Simulation summary

amorphous Ga-Zn mixed oxide with a molar Ga-to-Zn ratio of 1:1, O atom (bonded to 1 Ga and 3 Zn; 3.87 Å from the defect) at interstitial H (charge -1; as H on metal; nearest metals Zn at 1.7 Å, Zn at 1.8 Å, Ga at 2.5 Å, Zn at 3.1 Å and Ga at 3.3 Å)
functional: DFT (r2SCAN)
remark: not checked against measurements; a learned potential made the glass; usually not the lowest form at this charge; without the cell's charged background, about 0.2 eV higher per unit of positive charge; with the core hole its sign may differ
initial-state O 1s core-level binding energy shift relative to the O average in the defect-free film: -0.04 eV
initial-state ΔBE(O 1s) vs. the same atom without the defect: -0.18 eV

V_O defect in the interface region of a-HfO<sub>2</sub> on a-In<sub>3</sub>GaZn<sub>2</sub>O<sub>8</sub>, 1.4 Å into the amorphous HfO2 from interface 2, total charge +2, reaction: H in the O vacancy + H on a nearby anion → the vacancy + H2
functional: r2SCAN + harmonic transition-state theory
remark: one path at one site in one model; the H2 is bound to the site; an end point may not be fully relaxed; may include a change elsewhere in the stack; only H's modes are counted; no tunnelling; not checked against measurements
ratio of reverse rate constants for H and D, k<sub>r</sub>(H)/k<sub>r</sub>(D), at 125 °C: 1.7
ratio of reverse rate constants for H and D, k<sub>r</sub>(H)/k<sub>r</sub>(D), at 400 °C: 1.6

O-adsorbed RuAl(110) (θ = 23.9 O/nm², initially adsorbate-free surface), removal of one surface atom as AlO(g), surface area of 1.00 nm² per cell
functional: rev-vdW-DF2//r2SCAN+rVV10
remark: not checked against measurements; a rebuilt layer, which a real surface needn't reach; an upper bound; r2SCAN+rVV10's magnetism here may be an artefact
energy required for removal at the least strongly held site found, any ligands being taken from the surface: 6.92 eV

aqueous cleavage of the Ge-Si bond of Ge(OSiH3)(SiH3)2-SiH3 (a cluster model of SiGe under its native oxide) by F⁻, 3 additional explicit H₂O, etchant at 1 mol L⁻¹, associative reaction path
functional: PBE0-D3(BJ)/SMD//B3LYP-D4
remark: this method missed its lab check; in ωB97M-V/SMD it lies below a neighboring minimum, so is no barrier from that side
Gibbs energy of the second transition state relative to the separated reactants (Ge-O forms and Ge-Si breaks, 25 °C): 143.1 kJ/mol

Si(111), with one H on each top Si atom, etch step (*Si)GeH3 + HF(g) → *SiH + GeH3F(g) (HF breaking the last Ge-Si back bond), 1.15 nm² cell
functional: r2SCAN+rVV10
remark: not checked against measurements
E<sub>ads</sub> of the reactant prior to reaction (more negative = stronger binding): -0.16 eV
energy change of reaction, separated reactants to products after desorption: -0.04 eV
energy of the adsorbed products relative to the separated reactants, before desorption: -0.15 eV
product desorption energy: 0.11 eV

TS of the protolysis SiHCl<sub>3</sub>(g) + HCOOH(g) → SiCl<sub>3</sub>OCHO(g) + H<sub>2</sub>(g), singlet reaction channel
functional: ωB97X-D3(BJ)
r_Si–H (breaking bond): 1.63 Å
MBO(Si–H) for the breaking bond: 0.58
r_H–O (breaking bond): 1.16 Å
MBO(H–O) for the breaking bond: 0.53
forming Si–O bond length: 1.79 Å
Mayer bond order of the forming Si-O bond: 0.83

non-crystalline InGaZnO<sub>4</sub>, Zn atom (neighbours O at 1.93, 2.06, 2.11 and 2.44 Å; H at 1.71 Å; nearest metal Zn at 2.72 Å; 1.71 Å from the defect) at an O vacancy holding two H (charge 0; as two H on metals; the missing O was bonded to 2 In, 1 Ga and 1 Zn; nearest metals Ga at 2.1 Å, In at 2.2 Å, Zn at 2.3 Å, In at 2.5 Å and Zn at 3.2 Å)
functional: DFT (r2SCAN)
remark: such values missed their lab check; a learned potential made the glass
⁶⁷Zn quadrupolar coupling constant C_Q: -13.9 MHz
quadrupolar asymmetry parameter η<sub>Q</sub>: 0.54

interstitial O in a non-crystalline In-Ga-Zn mixed oxide (In:Ga:Zn = 2:1:2 by moles of metal), at a site where it rests at charge 0 as a peroxide ion, with O bonded to Zn at 2.10 Å, In at 2.20 Å, In at 2.21 Å, and O bonded to In at 2.28 Å, In at 2.41 Å, In at 2.51 Å, Fermi level at the conduction band minimum, against ½O2
functional: DD-PBE0
remark: a learned potential made the glass; not checked against measurements, and a related check on crystals missed; a single hole may be bound too weakly; one site in one model
formation energy at charge -1: 0.34 eV

amorphous In-Ga-Zn-O (In:Ga:Zn = 3:1:2), In atom (bonded to 5 O; 3.55 Å from the defect) at interstitial H (charge -1; as H on metal; nearest metals Zn at 1.7 Å, In at 2.0 Å, Ga at 2.9 Å, Zn at 2.9 Å and Zn at 3.2 Å)
functional: HSE06 on r2SCAN geometries
remark: such values missed their lab check, which had only other elements; a learned potential made the glass; usually not the lowest form at this charge
nuclear quadrupole interaction constant C_Q(¹¹⁵In): -244 MHz

tetragonal PbTiO<sub>3</sub>(001) thin film (space group P4mm) with vanadium (001) top and bottom electrodes shorted together, 16 cation planes thick, ending in TiO2 below and PbO above, bcc V strained to fit the film, abrupt single-domain model
functional: RPBE on r2SCAN+rVV10 geometries
remark: not checked against measurements; the electrode is strained by up to 7.9%
energy asymmetry between the polar states, E(P<sub>up</sub>) − E(P<sub>down</sub>): -0.85 J m⁻²

the aqueous cleavage of the Ge-Si bond of Ge(SiH3)(OH)2-SiH3 (a cluster model of SiGe) by OH⁻, 3 further explicit waters, etchant at 1 mol/L, associative path
functional: LC-ωPBE-D3(BJ)/SMD//B3LYP-D4
remark: this method missed its lab check
complexation free energy at 25 °C (reactant complex minus separated reactants): 15.7 kJ/mol
ΔG at 25 °C from the separated reactants to the first transition state (Ge–O bond formation with hydrogen transfer): 40.2 kJ/mol
relative free energy ΔG of the adduct IM1 at 25 °C (separated reactants taken as zero): 35.2 kJ/mol
Gibbs energy at 25 °C of the second transition state, where the germanium–silicon bond breaks, referenced to infinitely separated reactants: 87.6 kJ/mol
Gibbs free energy change at 25 °C from the separated reactants to the second intermediate, with the bond broken and a new group bonded to the central atom: 85.0 kJ/mol
free energy of the H-transfer transition state TS3 relative to the isolated reactants at 25 °C: 89.6 kJ/mol

5-atom Ru cluster on the Ru(0001) surface, non-reacted adsorption configuration
functional: RPBE
remark: the same calculation in r2SCAN+rVV10 missed its lab check
energy of the heaped or upright form less the flat-lying form: 1.26 eV